DFT results

HSE06 predicts that the O_{C}–Sn_{C} complex in diamond (carbon) (charge +1, spin 1/2, about Cs symmetry, nucleus: C with 4 C at 1.51 to 1.56 Å, 1.51 Å from the atom with the most spin) has an A(¹³C) principal value (smallest in magnitude) of -18.8 MHz, an intermediate-magnitude principal value of the ¹³C hyperfine tensor of -19.5 MHz, a largest-magnitude principal component of the carbon-13 HFC tensor of -21.4 MHz and a core-polarization contribution to the ¹³C isotropic hyperfine coupling constant of 2.94 MHz.